Computed values

Calculations on Mg3Rh2Zn4(100) (C2/m) (4.2 Å thick layer) with GGA-PBEsol yield a calculated band gap of 0.00 eV.

With LDA, we obtain for Ca4Ga2Al (R-3m) a calculated band gap of 0.00 eV.

Calculations on KSr2RuO5(100) (Immm) (7.7 Å thick layer) with HISS (remark: not the ground state) yield a calculated band gap of 3.07 eV.

With HISS, we obtain for a thin film exposing the (010) face of BaSr2Ga2Si2 (ca. 12 Å thick, in the ordered crystal's own setting, outermost Ba sites occupied by La) a calculated band gap of 0.00 eV.